First-principles data

formula & case & functional & remark & result \\
\hline
adsorbate-free Ru (0001) facet & F atom (in F5Mo; bonded to Mo, and to Ru of the surface; F-Mo 1.98 Å, F-surface Ru 2.17 Å; one of 2 alike) of the adsorbed product of the step MoF6 → MoF5* + F*, at a coverage of 0.99/nm² & PBEsol ΔSCF on r²SCAN+rVV10 geometries & not checked against measurements; the product may have lower forms & core-level F 1s binding-energy shift (relative to F bonded to Mo in gaseous MoF6, after adding the adsorbate-free surface's work function) -3.73 eV \\
Al substituting for Co at the coincidence interface of Si-terminated CoSi2(111) with Ti(0001) & one solute atom per 0.86 nm², matched at 7:12 surface cells, rotated by 10.9°, Ti strained by -2.2% and -2.2% & DFT-PBEsol & not checked against measurements; an idealized interface, with no sites tried inside the Ti; the partner has distorted; the interface was relaxed in a higher electronic state & segregation energy from a substitutional site in bulk CoSi2 (negative if bound) (most stable site) -0.68 eV \\
single Mo adatom on Pd(1 ML, pseudomorphic)/Cu(100) & - & transition-state theory on RPBE with r²SCAN+rVV10's prefactor & not checked against measurements; a lower route may have been missed; the adatom is metastable, as it's lower once it enters or rearranges the surface; the adatom is partly embedded, or the surface buckles under it; probably depends on the cell's size; functionals disagree on its spin; the added element's arrangement is assumed & rate per path of hopping in the easiest direction (25 °C) 2200 s⁻¹; rate per path of hopping in the easiest direction (100 °C) 160000 s⁻¹; rate per path of hopping in the easiest direction (250 °C) 2.1e+07 s⁻¹; rate per path of hopping in the easiest direction (400 °C) 3.1e+08 s⁻¹ \\
adsorbate-free Mo (110) facet & surface Mo atom (bonded to H and 10 Mo, and to C and Si of the adsorbate; 0.1 Å above the adsorbate-free surface's top heavy atom; one of 2 alike) beside the adsorbed product of the step SiMe3(NMe2) → SiMe3* + NMe2*, at a coverage of 0.89/nm² & PBEsol ΔSCF on r²SCAN+rVV10 geometries & its lab check passed, but had no case like this; the product may have lower forms & core-level Mo 3d5/2 binding energy (from the Fermi level, calibrated to one measured line) 227.80 eV; core-level Mo 3d5/2 binding-energy shift (relative to the substrate's own line) -0.09 eV \\
amorphous In-Zn-O with In:Zn = 1:5 & In atom (neighbours O at 2.08, 2.09, 2.17, 2.18 and 2.25 Å; nearest metal Zn at 2.92 Å), non-defective cell, melt-quench realization 1 & DFT-r2SCAN & not checked against measurements; a learned potential made the glass & initial-state In 1s binding-energy shift (relative to its element's mean in the defect-free film) -0.12 eV \\
gas-phase dissociative ionization e⁻ + n-C5H12 → CH3CHCH2CH2CH3 + H⁺ + 2 e⁻ & parent molecule: pentane & ωB97M-V//ωB97X-D3(BJ) & - & thermochemical threshold energy at 0 K 17.61 eV \\
amorphous In-Zn-O with In:Zn = 1:3 & O atom (neighbours Zn at 1.84 Å (which has 3 O), Zn at 2.01 Å (4 O), Zn at 2.08 Å (4 O), Zn at 2.35 Å (5 O); 3.54 Å from the defect) at an O vacancy (charge +2; the missing O was bonded to 1 In and 3 Zn; nearest metals In at 2.1 Å, Zn at 2.3 Å, Zn at 2.7 Å, Zn at 3.1 Å and Zn at 3.2 Å), broadening of 1 eV, energy axis shifted so the ZnO peak matches experiment & r²SCAN with a full core hole & such values missed their lab check; a learned potential made the glass & onset of the O K-edge absorption (where the cross-section reaches 0.25 Mb) 531.17 eV; centroid of the O K-edge absorption (over 528 to 548 eV) 538.41 eV; peak energy of the O K-edge absorption (1st of 4 peaks) 533.9 eV; peak energy of the O K-edge absorption (2nd of 4 peaks) 537.7 eV; peak energy of the O K-edge absorption (3rd of 4 peaks) 541.4 eV; peak energy of the O K-edge absorption (4th of 4 peaks) 545.2 eV \\
wurtzite AlN co-doped with Ca (16.7% of cation sites) and Si (16.7% of cation sites) & 0 GPa, Al$_{32}$Ca$_8$Si$_8$N$_{48}$ quasirandom supercell, single configuration, one polar domain & DFT (LDA) & not checked against measurements; functionals disagree widely & piezoelectric constant e33 1.32 C/m² \\
the (20-25) twin boundary in WC-type TaN & - & RPBE & not checked against measurements & grain boundary energy 1.856 J/m² \\
hydroxylated α-Al2O3(0001), with 15.3 bridging OH per nm² & band of the O-H stretch of OH bonded to two Al (the lower in wavenumber of 2 such; 7 modes per cell), 1.4 nm² cell & DFT-PBEsol & such values missed their lab check in r2SCAN+rVV10 & harmonic wavenumber (intensity-weighted mean) 3675 cm-1 \\
amorphous InGaZnO$_4$ & Zn atom (bonded to 4 O; 4.00 Å from the defect) at an O vacancy (charge 0; the missing O was bonded to 1 In, 1 Ga and 2 Zn; nearest metals In at 1.7 Å, Zn at 1.9 Å, Zn at 2.1 Å, Ga at 2.6 Å and In at 3.3 Å) & HSE06 on r²SCAN geometries & such values missed their lab check; a learned potential made the glass & quadrupole coupling C_Q of ⁶⁷Zn 16.2 MHz \\
elemental silicon (Si) & Pd$_{Si}$, in the q = 0 charge state & DFT-r2SCAN & such values missed their lab check; the ground state's spin is unsure; one k-point can split like atoms by about 0.3 eV; the frozen core may make Si's shifts 10 to 20% too large & initial-state Si 2p binding-energy shift from the perfect crystal (mean over 2 atoms 4.0 Å from the defect's centre, the highest in value of 3 sorts there) -0.01 eV \\